r2SCAN, initial state alone run on trigonal AuGeTe (No. 164), element: Te finished: mean initial-state estimate of the Te 3d5/2 binding energy = 572.71 eV, range of the initial-state estimates of Te 3d5/2 over the sites = 0.00 eV
r2SCAN, initial state alone run on tetragonal Ag2MgGeTe4 (No. 82), element: Te finished: mean initial-state estimate of the Te 3d5/2 binding energy = 571.59 eV, range of the initial-state estimates of Te 3d5/2 over the sites = 0.00 eV